Simulation summary

crystal & space group & case & functional & remark & result \\
\hline
low quartz (silicon dioxide) & - & complex formed by a native oxygen interstitial and a zirconium atom occupying a silicon lattice site, net spin 0 μB at charge 0 and 1 μB at charge -1 & HSE06 + one-dimensional multiphonon theory & a lower electronic state was found; other routes probably dominate; such values missed their lab check badly, and real capture can be far faster & direct multiphonon capture cross-section at 300 K (hole capture at charge -1) 1.1e-15 cm²; direct multiphonon capture cross-section at 150 K (hole capture at charge -1) 1.4e-15 cm²; direct multiphonon capture cross-section at 450 K (hole capture at charge -1) 1.4e-15 cm²; direct multiphonon capture coefficient at 300 K (hole capture at charge -1) 6.4e-09 cm³/s; activation energy of the capture cross-section near 300 K (hole capture at charge -1) 0.01 eV \\
rutile SnO2 & P42/mnm & Au on Sn's site, net spin 0 μB at charge +1 and 1 μB at charge 0 & DD-r2SCAN + one-dimensional multiphonon theory with HSE06 coupling & from an extrapolated curve; such values missed their lab check badly, and real capture can be far faster & direct multiphonon capture cross-section at 300 K (electron capture at charge +1) 6.9e-15 cm² \\